First-principles data

DD-r²SCANH gives 4H-ZnS (space group P63mc) (+0.5% uniaxial strain along [0001]) (remark: doubtful: the result may owe much to the strain of another method's geometry) a theoretical E_gap of 3.73 eV. Experiment gives unstrained ZnS (4H, P63mc) a band gap of 3.85 eV.

HSE06 hybrid DFT predicts that CdHgZn4Se6 (space group P3m1, No. 156) has a softest optical mode frequency at q = 0 (negative if unstable) of 22.88 1/cm.

GGA-PBEsol gives ZnAlAsS (space group R3m, No. 160) ((0001) biaxial strain, ε = -3.6%) an elastic strain energy of 28.92 meV/atom and a ⟨σ_∥⟩ (tension positive) of -6.159 GPa.

WC predicts that α-AgGaO2 (space group R-3m) (+6.75% shear strain between [1-100] and [11-20]) has an elastic strain energy of 13.19 meV/atom and a shear stress component of 5.158 GPa.

DFT-LDA gives In2SSe2 (space group Cc) an atomic volume of 26.9 A^3/atom.

N12-SX gives Al3P2As (space group P3m1) (at 1 GPa) a theoretical minimum vertical band gap of 3.408 eV.

r2SCAN meta-GGA gives ordered Cd0.8Hg0.2O (space group I4/m, No. 87) a density of states N(E) averaged over approximately E_F ± 0.2 eV of 0.129 states/eV per atom.

WC gives RbK2LaBr6 (space group R3, No. 146) ((0001) biaxial strain, ε = +1%) an elastic strain energy of 0.540 meV/atom and a ⟨σ_∥⟩ (tension positive) of 0.218 GPa.